Calculated properties

According to r2SCAN, the lithium calcium protactinium selenide Li2CaPaSe4 (I-4m2) has a calculated least direct gap of 0.79 eV and a calculated band gap with spin-orbit coupling of 0.61 eV.

According to r2SCAN, the Y-Ag-Sn compound Y2Ag2Sn (P4/mbm) has an absorption of a small sphere in water (400 to 700 nm) of 17 μm²/μm³ and an absorption of a small sphere in water (700 to 1350 nm) of 5.0 μm²/μm³.

According to r²SCAN+rVV10, InPSeS3 (P1) has an electron mass (at 21° from the normal to the ab plane) of 0.77 m_e, an electron mass (at 8° from [01−1]) of 1.4 m_e and an electron mass (at 18° from a) of 1.6 m_e.

At the r2SCAN level, the V-Cr compound V5Cr (Cmmm) shows an interband ε2 (0.5 eV) of 69, an interband ε2 (0.75 eV) of 38, an interband ε2 (1 eV) of 29, an interband ε2 (1.25 eV) of 23, an interband ε2 (1.5 eV) of 20 and an interband ε2 (2 eV) of 22.

According to r2SCAN, the Sr-Mg-Au-Zn compound Sr2Mg4Au3Zn (P-4m2) has a states at the Fermi level per eV per atom of its element (Sr 4d) of 0.79, a states at the Fermi level per eV per atom of its element (Au 5d) of 0.043 and a states at the Fermi level per eV per atom of its element (Zn 3d) of 0.004.

According to r2SCAN, LaRh2GaSi (P4/nmm) has a unscreened plasma energy of free electrons of 4.17 eV, a least unscreened plasma energy over polarisations of 3.05 eV, a lowest plasmon of 14.35 eV, a plasmonic quality −ε1/ε2 at 633 nm of 0.02, a sunlight absorbed by an opaque piece of 42 % and a daylight through a 10 nm film of 29 %.

At the r2SCAN level, the V-Mo-Sn compound V4MoSn (P4/mmm) shows a states at the Fermi level per eV per atom of its element (V 3d) of 0.68, a states at the Fermi level per eV per atom of its element (Mo 4d) of 0.26, a states at the Fermi level per eV per atom of its element (Sn 5s) of 0.058 and a states at the Fermi level per eV per atom of its element (Sn 5p) of 0.13.

At the r2SCAN level, LaScO2Se (Cmcm) shows a calculated band gap of 2.63 eV.

According to r²SCAN+rVV10, the calcium indium antimonide CaIn2Sb2 (P6_3/mmc) has an interband ε2 (0.5 eV) of 0.01, an interband ε2 (0.75 eV) of 0.23, an interband ε2 (1 eV) of 0.78, an interband ε2 (1.25 eV) of 1.7, an interband ε2 (1.5 eV) of 2.5 and an interband ε2 (2 eV) of 9.7.

At the r2SCAN level, the Fe-Pd-Bi compound FePd15Bi4 (P4/mmm) shows an electrons per atom (filled shells, Fe 3d) of 6.3, a band centre from the Fermi level (filled shells, Fe 3d) of -4.13 eV, an electrons per atom (filled shells, Pd 4d) of 9.3, a band centre from the Fermi level (filled shells, Pd 4d) of -2.93 eV, an electrons per atom (filled shells, Bi 6s) of 1.7 and a band centre from the Fermi level (filled shells, Bi 6s) of -11.52 eV.

Experimentally, LaVO3 (P21/c) has an ordered moment of 1.3 μB (monoclinic, for V). According to HSE06, LaVO3 (P21/c) has a sizes of the largest moments within atomic spheres (V) of 1.51 μB.

According to HSE06, SrTmSi4N7 (P6_3mc) (remark: 4f levels left out) has a calculated least direct gap of 4.45 eV.

According to r2SCAN, Be5Te3Se2 (I-4m2) has a mean electron effective mass of 0.44 electron masses.

At the r²SCAN+rVV10 level, Rb2Sm2PaTe6 (C2/m) shows an electrons per atom (filled shells, Rb 4p) of 6.0, a band centre from the valence band top (filled shells, Rb 4p) of -11.87 eV, an electrons per atom (filled shells, Sm 5d) of 1.9, an electrons per atom (filled shells, Pa 6d) of 2.5, an electrons per atom (filled shells, Pa 5f) of 1.8 and a band centre from the valence band top (filled shells, Pa 5f) of -0.71 eV.

According to r2SCAN, the lead niobium fluoride PbNb2F11 (Ibam) has a states at the Fermi level of 0.10 per eV per atom.

According to r2SCAN, ScZrGa3 (Cmcm) has a states at the Fermi level per eV per atom of its element (Sc 3d) of 0.70, a states at the Fermi level per eV per atom of its element (Zr 4d) of 0.87, a states at the Fermi level per eV per atom of its element (Ga 4s) of 0.015 and a states at the Fermi level per eV per atom of its element (Ga 4p) of 0.18.

According to r2SCAN, Rb4Ca3H10 (I4/mmm) has a mean Bader charge (Rb) of 0.79 e, a mean Bader charge (Ca) of 1.50 e and a mean Bader charge (H) of -0.77 e.

According to r2SCAN, the lanthanum gold arsenide LaAu4As (F-43m) has an electrons per atom (filled shells, As 4s) of 1.8, a band centre from the Fermi level (filled shells, As 4s) of -10.35 eV, an electrons per atom (filled shells, As 4p) of 3.8 and a band centre from the Fermi level (filled shells, As 4p) of -2.40 eV.

According to r2SCAN, the Sc-Rh-Ga compound Sc2RhGa5 (I4/mmm) has an electrons per atom (filled shells, Ga 4p) of 2.1 and a band centre from the Fermi level (filled shells, Ga 4p) of -3.69 eV.

According to r2SCAN, the lanthanum palladium copper germanide La2PdCuGe4 (Amm2) has an electrons per atom (filled shells, Cu 3d) of 9.7, a band centre from the Fermi level (filled shells, Cu 3d) of -3.59 eV, an electrons per atom (filled shells, Ge 4s) of 1.4, a band centre from the Fermi level (filled shells, Ge 4s) of -8.71 eV, an electrons per atom (filled shells, Ge 4p) of 2.8 and a band centre from the Fermi level (filled shells, Ge 4p) of -3.03 eV.

At the HSE06 level, MgPoO3 (Pnma) shows a calculated least direct gap of 4.29 eV, a calculated band gap with spin-orbit coupling of 3.61 eV and a calculated least direct gap with spin-orbit coupling of 3.69 eV.

At the r²SCAN+rVV10 level, C18H20O (P-1) shows a field gradient Vzz (O) of 17.6 ×10²¹ V/m², a field gradient's asymmetry (O) of 0.73, a quadrupole coupling size (O) of 10.9 MHz and a highest NQR line (O) of 3.02 MHz.

At the r2SCAN level, Ca3Ir4Sn13 (Pm-3n) shows an electrons per atom (filled shells, Ir 5d) of 8.2, a band centre from the Fermi level (filled shells, Ir 5d) of -2.99 eV, an electrons per atom (filled shells, Sn 5s) of 1.5, a band centre from the Fermi level (filled shells, Sn 5s) of -7.33 eV, an electrons per atom (filled shells, Sn 5p) of 2.7 and a band centre from the Fermi level (filled shells, Sn 5p) of -3.29 eV.

At the r²SCAN+U level, Sr2Pb2CuFeO6 (Pnc2) shows a formation energy of -1.94 eV per atom.